| Crystal | Space group | Case | Theory | Volume [Å³/atom] |
|---|---|---|---|---|
| Rb2Na2MgZn3As4 | Fmm2 | at 1.5 GPa | GGA-PBEsol | 23.2 |
| CsRb2KH4 | P4/mmm | -4.5% biaxial strain in the (001) plane | HSE06 hybrid DFT | 25.9 |